First-principles data

bare (0001)-oriented ruthenium surface, Ti atom (bonded to 4 F, and to Ru of the surface) of intact adsorbed TiF4, adsorbate coverage of 0.99 per nm² | r2SCAN+rVV10 | smallest bond length d(Ti–F) 1.76 angstrom | maximum Ti–F bond length 1.93 angstrom | bond length between adsorbate Ti and surface Ru 2.47 angstrom | height above the topmost non-hydrogen atom of the adsorbate-free surface 2.2 angstrom